DFT results

formula	symmetry	case	functional	result
HfZrS₂Se₂	-	atomically thin sheet	HSEsol	IP 6.3 eV
Nb₂CN	P3̄m1	-	GGA-PBEsol	N(E) within ~0.4 eV of EF 0.388 states/eV per atom
AlBNP	P3m1	neutral antisite B on the P sublattice (BP), under -1% of biaxial strain in the (0001) plane (on the ordered crystal's own axes), 36-atom cell	GGA-PBE	mean radial displacement of the defect's first coordination shell (positive outward) -0.103 angstrom; maximum change in position of a host atom 0.255 angstrom
NaI₃O₈	P4̄	-	SevenNet-0 (machine-learned potential)	V/N 17 A^3/atom